At the TASK on r2SCAN geometries level, zinc-blende SiC (3C, F-43m) with 6.25% V substitution on the Si sublattice (3.0×10²¹ dopants/cm³) (non-SOC calculation, ordered array of charge-neutral dopants, undoped r2SCAN cell parameters, dopant point group -42m) (remark: not checked against measurements; another form is close in energy, and other methods may prefer it; one dopant per cell can't show mixed charge states) shows a number of free carriers per dopant in the host's bands of 0.00.

According to ωB97M-V/SMD//B3LYP-D4, the aqueous cleavage of the Si-N bond of Si(NH2)2(OH)-NHSiH3 (a cluster model of silicon nitride) by HF with acetic acid (3 further explicit waters, etchant at 1 mol/L, its parts already together, associative path) (remark: this method missed its lab check; in ωB97M-V/SMD it lies below a neighboring minimum, so is no barrier from that side) has a Gibbs energy of the second transition state relative to the separated reactants (H transfer, 25 °C) of -56.8 kJ/mol and a Gibbs energy of the fourth transition state relative to the separated reactants (H transfer, 25 °C) of -67.5 kJ/mol.

According to HSE06 on r2SCAN geometries, an O atom (bonded to 1 Ga and 2 Zn at 1.81 to 1.94 Å) in amorphous GaZnO_x (Ga/Zn = 1/1) (quenched structure 8, no defects) (remark: such values missed their lab check; a learned potential made the glass; the sign means little, as η is near 1) has a quadrupole coupling C_Q of ¹⁷O of 3.84 MHz.

According to HSE06 hybrid DFT, Ga_Hf near the a-HfO2/a-InGaZn4O7 interface (2.1 Å deep in the a-HfO2 layer measured from interface 2, bonded to 8 O) (remark: one site in one model; a metastable level; this method missed its lab check; includes rebonding) has a mass-weighted displacement ΔQ between the charge states (0/-1) of 16.8 amu^½ Å.

At the r2SCAN+rVV10 level, initially bare anatase TiO2(001), after adsorbing 1.6 HCl per nm² (1.28 nm² cell) (remark: a rebuilt layer, which a real surface needn't reach; from a provisional projection; the starting surface has a lower form) shows a mean Cl-Ti ICOHP (added Cl bonded to 1 Ti) of -4.13 eV and a mean Cl-Ti bond order ICOBI (added Cl bonded to 1 Ti) of 0.81.

At the r2SCAN on r2SCAN+rVV10 geometries level, a Mo atom (bonded to 6 C) of intact adsorbed Mo(CO)6 on hydroxylated monoclinic HfO2(-111), with 2.3 terminal OH, 2.3 bridging OH and 2.3 H2O per nm² (coverage 0.76 per nm²) shows a Bader charge of Mo (ground state) of 1.40 e, a Bader charge of Mo (with the core hole, counting its charge) of 1.12 e and an adsorbate's gain of Bader electrons with the core hole (which overstates the charge transfer) of 0.06.

According to PBEsol ΔSCF on HSE06 geometries, an Al atom (bonded to 5 O at 1.84 to 1.93 Å; 4.0 Å from the defect's centre; 5.0 Å into the amorphous Al2O3 from the other interface) at interstitial H (charge +1; 4.9 Å into the amorphous Al2O3 from the interface) in a stack of all-amorphous HfO2-on-Al2O3 stack (remark: atoms' shifts narrowly missed their lab check; one small model of the interface; the frozen core made Al's shifts 12% off in test molecules) has a core-level Al 2p binding-energy shift (relative to the mean line inside the amorphous Al2O3 without the defect) of 0.51 eV, an initial-state part of the Al 2p shift (relative to the mean line inside the amorphous Al2O3 without the defect) of 0.56 eV and a final-state (screening) part of the Al 2p shift (relative to the mean line inside the amorphous Al2O3 without the defect) of -0.05 eV.

At the rev-vdW-DF2 level, (CH3)3CNH2 adsorbed on Mo(110) precovered with 1.8 CH2CHCHCH2 per nm² (1.12 nm² cell) (remark: the layer has a lower arrangement that the search missed) shows a net Bader charge on the adsorbate of -0.03 e, a work function change on adsorption of -0.67 eV and a highest harmonic wavenumber of the adsorbate of 3323 cm-1.

According to PBEsol on r2SCAN+rVV10 geometries, a freestanding ZrO2 membrane with (011) faces and 3 cation layers, derived from the antipolar orthorhombic Pbca polymorph (orientation given in the axes of a 10.1 × 5.3 × 5.1 Å cell, both faces clean) (remark: not checked against measurements; the film left that phase as it relaxed, and what it became depends on the search) has an excess energy per surface area (mean of both faces, relative to the crystal) of 1.226 J/m² and an energy relative to the bulk monoclinic (P21/c) phase of 980.9 meV per cation.

At the LAK on r2SCAN geometries level, an O atom (bonded to 3 In; to 4 In without the defect; 3.29 Å from the defect) at interstitial H (charge -1; as H on metal; nearest metals Ga at 1.6 Å, In at 2.4 Å, In at 3.1 Å, In at 3.3 Å and Ga at 3.6 Å) in amorphous In-Ga oxide (In:Ga = 3:1) (remark: such values missed their lab check; a learned potential made the glass; usually not the lowest form at this charge; includes a lasting rearrangement of the glass) shows a quadrupole coupling C_Q of ¹⁷O of 1.65 MHz.

According to r2SCAN meta-GGA, a Zn atom (bonded to 4 O at 1.94 to 2.01 Å) (the lower in coupling of 2 such) in amorphous InZnO_x (In/Zn = 1/2) (quenched structure 7, no defects) (remark: such values missed their lab check; a learned potential made the glass) has a quadrupole coupling C_Q of ⁶⁷Zn of -15.5 MHz and a field-gradient asymmetry η of 0.49.

At the RPBE + defect scattering theory level, a single additional Sc atom in Al2Sc [Fd-3m, No. 227] (on an Al site, having kicked out the Al atom) (remark: not checked against measurements; less reliable, as a host atom has left its site) shows a residual resistivity in the dilute limit of 47.6 μΩ cm per at.%.

At the HSE06 hybrid DFT level, an oxygen vacancy (V_O) in the vicinity of the β-Ga2O3(-201)/amorphous Al2O3 interface (5.0 Å deep in the a-Al2O3 layer measured from interface 1, bonded to 3 Al) (remark: one site in one model; a metastable level; this method missed its lab check; includes rebonding) shows a vertical level above valence band of β-Ga2O3 (charge 0 to +1) of 2.05 eV, a relaxation energy after the vertical transition (charge 0 to +1) of 2.01 eV and a mass-weighted displacement ΔQ between the charge states (+1/0) of 6.6 amu^½ Å.

At the HSE06 on r2SCAN geometries level, an O atom (bonded to 4 In; 2.91 Å from the defect) at interstitial H (charge -1; as H on metal; nearest metals In at 1.8 Å, In at 2.3 Å, Ga at 2.5 Å, In at 3.2 Å and Ga at 3.5 Å) in amorphous InGaO_x (In/Ga = 2/1) (remark: such values missed their lab check; a learned potential made the glass; usually not the lowest form at this charge) shows a quadrupole coupling C_Q of ¹⁷O of -1.37 MHz.

At the optB88-vdW//rev-vdW-DF2 level, the reaction Ru(acac)2(CO)2* → Ru(acac)(CO)2* + acac* on Al-terminated RuAl(100) precovered with 1.9 CH3CH(CH2)CH3 per nm² (1.61 nm² cell, acac: acetylacetonate) (remark: the same calculation in rev-vdW-DF2 missed its lab check on clean surfaces' barriers; the clean surface was searched harder than the layer) shows an energy of the transition state less that on the clean surface, both relative to the gas of -0.94 eV.

According to r2SCAN ΔSCF on r2SCAN+rVV10 geometries, a surface Al atom (bonded to 3 N, and to F of the adsorbate; 0.1 Å above the adsorbate-free surface's top heavy atom; one of 2 alike) beside intact adsorbed BF3 on bare AlN(10-10) (coverage 1.08 per nm²) (remark: its lab check passed, but had no case like this; at best metastable, as a reacted form is lower; a bond of the surface opens) has a core-level Al 2p3/2 binding-energy shift (relative to the substrate's own line) of 0.72 eV, an initial-state part of the Al 2p3/2 shift (relative to the substrate's own line) of 0.37 eV and a final-state (screening) part of the Al 2p3/2 shift (relative to the substrate's own line) of 0.35 eV.